Computed values

A (103)-oriented surface of Ga2Sr3O6 (space group I4/mmm, #139) (outermost layer O, subsurface Sr, from the bulk band edges) was studied in r2SCAN, where its electron affinity equals 3.48 eV. Within r2SCAN+rVV10, a (210)-oriented surface of Bi2Sr2Ba2O (space group I4/mmm, #139) (outermost layer Bi2Sr2Ba2O, subsurface Bi2Sr2Ba2O, from the bulk band edges) is found to have an electron affinity of 2.48 eV. Within HSE06, the (10-11) surface of Ba3TeS2 (space group P-3m1) (ending in half a plane of Ba over S, Ba and Te, from the bulk band edges) is found to have an electron affinity of 1.82 eV. A (20-1)-oriented surface of Ag3P11 (space group Cm, #8) (outermost layer 2 P, subsurface Ag, from the bulk band edges) was studied in HSE06, where its electron affinity equals 3.53 eV. Within HSE06, a (01-12)-oriented surface of Zr3Tl2OF12 (space group R-3m, #166) (outermost layer 2 F, subsurface Zr, F, TlF2 and 3 F, from the bulk band edges) is found to have an electron affinity of 3.03 eV. Within r2SCAN+rVV10, the (001) surface of InGaAlSb3 (space group Imm2) (ending in Sb over Ga, Sb and Al, from the bulk band edges) is found to have an electron affinity of 4.65 eV. Within r2SCAN+rVV10, a (001)-oriented surface of Sr4As2O (space group I4/mmm, #139) (outermost layer Sr, subsurface As, from the bulk band edges) is found to have an electron affinity of 2.06 eV. Within HSE06, the (100) surface of C7H9Cl4Hg2NO (space group P-1) (ending in H over Cl, O, H, Cl, C, H and HgC3H3, from the bulk band edges) is found to have an electron affinity of 3.88 eV. Within r2SCAN, a (001)-oriented surface of stannite InZn2CuS4 (space group I-42m, #121) (outermost layer a half-occupied layer of Zn, subsurface 2 S, from the bulk band edges) is found to have an electron affinity of 3.82 eV. A (10-14)-oriented surface of CrAlF6 (space group R-3, #148) (outermost layer 2 F, subsurface AlCrF2, from the bulk band edges) was studied in HSE06, where its electron affinity equals 5.37 eV. Within HSE06, a (010)-oriented surface of potassium phosphinate (space group C2/c, #15) (outermost layer 2 H, subsurface K, from the bulk band edges) is found to have an electron affinity of -0.04 eV. The (10-11) surface of CdZr4(PO4)6 (space group R-3) (ending in O over O, P, O, O and Zr, from the bulk band edges) was studied in r2SCAN, where its electron affinity equals 4.34 eV.